{"compound": "(101̄0)-oriented GeNi₃Ta₂ surface", "space_group": "No. 194", "system": "4.2 Å film", "method": "hybrid DFT (HSE06)", "work function Φ [eV]": 4.10}
{"compound": "(101̄1)-oriented Co₂IrSc₄ surface", "space_group": "No. 166", "system": "11.2 Å film", "method": "DFT (PBEsol)", "work function Φ [eV]": 2.94}
{"compound": "(110)-oriented Al₄MgPd₅ surface", "space_group": "No. 123", "system": "6.4 Å film", "method": "rev-vdW-DF2", "work function Φ [eV]": 4.59}
{"compound": "(001)-oriented Co₄FeNi₄ surface", "space_group": "No. 139", "system": "6.9 Å film", "method": "DFT (r2SCAN)", "work function Φ [eV]": 4.64}
{"compound": "CoMn₂O₆", "space_group": "No. 12", "system": "2D form, 2 layers", "method": "rVV10", "remark": "not the ground state", "work function Φ [eV]": 7.87}
{"compound": "(100)-oriented MnSiSm surface", "space_group": "No. 129", "system": "7.8 Å film", "method": "DFT (PBEsol)", "work function Φ [eV]": 3.09}
{"compound": "GaAl2PAs2", "space_group": "Immm", "system": "(001) surface, 17.0 Å film", "method": "hybrid DFT (HSE06)", "work function Φ [eV]": 4.70}
{"compound": "(100)-oriented Ir₅Ru₄V₄ surface", "space_group": "No. 87", "system": "14.5 Å film", "method": "HSE12s", "work function Φ [eV]": 4.61}
{"compound": "Al₃V₂", "system": "(100)-cut slab, about 9 Å thick ({310} on the underlying cubic axes), with In for the outermost Al", "method": "hybrid DFT (HSE06)", "work function Φ [eV]": 4.05}
{"compound": "(100)-oriented ThZn₄ surface", "space_group": "No. 139", "system": "6.3 Å film", "method": "HSEsol", "work function Φ [eV]": 4.02}
{"compound": "(010)-oriented CaIn₂Ni₂ surface", "space_group": "No. 12", "system": "8.0 Å film", "method": "DFT (r2SCAN)", "work function Φ [eV]": 3.80}
{"compound": "(101̄0)-oriented PtRu₄ surface", "space_group": "No. 194", "system": "9.4 Å film", "method": "DFT (PBEsol)", "work function Φ [eV]": 5.08}
{"compound": "(101̄0)-oriented MoSiV surface", "space_group": "No. 189", "system": "23.0 Å film", "method": "hybrid DFT (HSE06)", "work function Φ [eV]": 4.55}
{"compound": "(100)-oriented AlPt₈ surface", "space_group": "No. 139", "system": "12.4 Å film", "method": "HSEsol", "work function Φ [eV]": 5.25}
{"compound": "Hf2MoSi2", "space_group": "P4/mbm", "system": "(101) surface, 11.4 Å film", "method": "optB88-vdW", "work function Φ [eV]": 3.69}
{"compound": "Pt2Pd3Zn2", "system": "(100) film, about 13 Å thick (on the ordered crystal's own axes), with Ni for the outermost Pd", "method": "vdW-DF-cx", "work function Φ [eV]": 4.27}
{"compound": "(110)-oriented Pd₅TaZn₄ surface", "space_group": "No. 123", "system": "6.0 Å film", "method": "vdW-DF2", "work function Φ [eV]": 4.77}
{"compound": "(010)-oriented CuNiZr₂ surface", "space_group": "No. 11", "system": "6.2 Å film", "method": "r²SCAN+rVV10", "work function Φ [eV]": 3.86}
{"compound": "(001)-oriented NiPSc surface", "space_group": "No. 62", "system": "10.5 Å film", "method": "TASK", "work function Φ [eV]": 2.06}
{"compound": "(101̄0)-oriented Ag₅Cu surface", "space_group": "No. 164", "system": "12.3 Å film", "method": "HSE12s", "work function Φ [eV]": 4.10}
{"compound": "TaSi2C3", "space_group": "Cmc21", "system": "(110) surface, 14.7 Å film", "method": "vdW-DF3-opt1", "work function Φ [eV]": 3.72}
{"compound": "Sr2Pd2Al", "space_group": "Fdd2", "system": "(100) surface, 7.7 Å film", "method": "r²SCAN+rVV10", "work function Φ [eV]": 3.02}
{"compound": "(100)-oriented Br₂Cl₄Cs₂Ir surface", "space_group": "No. 139", "system": "7.4 Å film", "method": "DFT-LDA", "work function Φ [eV]": 6.13}
{"compound": "Sr2IrO3", "space_group": "Immm", "system": "(100) surface, 3.6 Å film", "method": "DFT (PBEsol)", "remark": "doubtful", "work function Φ [eV]": 2.26}